ordered Sc0.6Al0.4N (#139), (110) face, 4.3 Å thick layer
functional: GGA-PBE
remark: doubtful: it includes the strain energy of another functional's geometry
surface energy: 1.04 J/m2

ordered Cd0.25Zn0.75O (#38)
functional: GGA-PBEsol
shear modulus (VRH average): 26.63 GPa
aggregate Young's modulus Y (VRH): 74.33 GPa
Hill-averaged Poisson ratio: 0.396
vL (polycrystal): 5.182 km/s
polycrystalline transverse sound velocity: 2.153 km/s
θD^el: 304.8 K

NiMnP2S6 (#5), nanosheet, 1L
functional: rev-vdW-DF2
conduction band minimum below the vacuum level: 5.32 eV

monoclinic ZrO2, (001) face, 7.8 Å thick layer
functional: HSE06@PBE
ionization potential: 8.35 eV

orthorhombic NiSi (#62), (001) face, 8.4 Å thick layer
functional: GGA-PBE
mean NN distance: 2.278 Å
slab thickness d between the centres of the outermost atoms: 6.938 Å
minimum atomic pair distance r_min: 2.243 Å

KAgNa2Ti2O6 (C2)
functional: GGA-PBEsol
average bond length from K to its 4 closest atoms: 2.780 Å
average bond length from Ag to its 4 closest atoms: 2.660 Å

wurtzite GaP (#186), (10-10) face, 9.9 Å thick layer
functional: LDA
conduction band minimum below the vacuum level: 4.10 eV
measured: GaP (F-43m): electron affinity = 3.75 eV

WCrN2 (R3)
functional: optB86b-vdW
DOS near EF (about ±0.4 eV): 0.675 states/eV per atom

GaNi2CeP (#42)
functional: SevenNet-0 (machine-learned potential)
average volume per atom: 15.6 Å3/atom

GaB3SbP3 (#160)
functional: MACE-MPA-0 (machine-learned potential)
vL (polycrystal): 6.158 km/s
polycrystalline transverse sound velocity: 3.093 km/s
θD^el: 417.1 K

MgSb2O6 (P42/mnm), neutral O interstitial, 36-atom cell, from the pure elements
functional: GGA-PBEsol
ΔEf: 2.13 eV

MoTiPdSe6 (#8), nanosheet, 1L
functional: PBE+D3(BJ)
cleavage energy: 0.58 J/m2

GeSi7 (C2/m), neutral Si vacancy (site 2 of 5), 32-atom cell
functional: GGA-PBE
mean radial shift ⟨Δr⟩ of the defect's first neighbours (negative if inward): -0.279 Å
maximum atomic displacement in the host lattice: 0.426 Å

3C-SiC
functional: GGA-PBEsol
calculated energy gap: 1.24 eV
measured: band gap = 2.2 eV (3C, 298 K)

MoW2Si6 (#69), neutral Si vacancy defect (VSi) (next to 3 Mo, 5 Si and 2 W), 27-atom host supercell
functional: GGA-PBE
mean radial shift ⟨Δr⟩ of the defect's first neighbours (negative if inward): -0.002 Å
maximum atomic displacement in the host lattice: 0.125 Å

La2Ru6SiGe3 (P-6m2)
functional: PET-OMAD-S (machine-learned potential)
average volume per atom: 17.0 Å3/atom

Te3Se5 (Pm-3m)
functional: GGA-PBEsol
DOS near EF (about ±0.4 eV): 0.545 states/eV per atom
maximum phonon frequency at Γ (simulation cell): 185.6 cm⁻¹

AgLaO2 (#166)
functional: PBE+D3
remark: doubtful: it includes the strain energy of another functional's geometry
formation enthalpy: -2.31 eV atom⁻¹

GaAlNAs (P3m1), (11-20) surface, 7.0 Å film
functional: GGA-PBE
ionization potential: 4.87 eV

ordered Ge0.25Si0.75O2 (#5), neutral Li interstitial defect (Li_i), supercell size: 24 atoms, reference: pure elements
functional: MACE-MPA-0 (machine-learned potential)
ΔEf: -1.02 eV

AlInCdO4 (#160), (11-20) face, 6.7 Å thick layer
functional: MACE-MPA-0+D3(BJ) (machine-learned potential)
surface energy: 1.09 J/m2

rocksalt GaN (#225), (001) face, 8.5 Å thick layer
functional: revPBE+D3(BJ)
conduction band minimum below the vacuum level: 4.24 eV
measured: GaN (P63mc): electron affinity = 4.1 eV (n-type)

TiScN2 (#123)
functional: GGA-PBE
DOS near EF (about ±0.4 eV): 0.291 states/eV per atom
maximum phonon frequency at Γ (simulation cell): 581.1 cm⁻¹
energy of mixing ΔE_mix (reference states: ScN and TiN, both in space group Fm-3m): 27.88 meV/atom

Sn2VS6 (#12), nanosheet, thickness of 2 layers
functional: PBE+D3(BJ)
mean NN distance: 2.452 Å
vertical distance between the top and bottom atoms: 8.891 Å
average spacing between adjacent layers: 5.627 Å